DFT results

Task: estimate the PBE+D3(BJ) result for chlorine replacing sulfur (Cl(S)) in Pt₃S₂Se₈Zr₂ in P3̄m1, no. 164 (sublattice concentration 1/6).
Answer: density of states within about 0.4 eV of the Fermi level 0.211 states/eV per atom

Task: estimate the PBE result for a neutral Fe vacancy in FeCoNi in P3m1 (27-atom cell, from the pure elements).
Answer: formation energy 1.5 eV

Q: What does HSE06@PBE give for the (001) scheelite GeO₄Zr surface (10.5 Å slab)?
A: The ionization potential is 8.8 eV.

Task: estimate the r2SCAN result for Ru3RhAl4 in Im-3m.
Answer: density of states within about 0.4 eV of the Fermi level 0.627 states/eV per atom